Computed values

Within LDA, Au at the Ge position in alpha-PbO2-type germanium dioxide (space group Pbcn) (1 out of 16) (remark: doubtful) is found to have a computed largest eigenvalue gap in the neighborhood of the Fermi level of 1.158 eV. In the lab, undoped GeO2 (rutile, P42/mnm) shows a band gap of 4.6 eV. Sc3Ga3Al2N8 (space group Cmm2) was studied in HSE06, where its computed largest eigenvalue gap in the neighborhood of the Fermi level equals 3.692 eV and its computed gap between the highest occupied and lowest unoccupied levels equals 3.692 eV.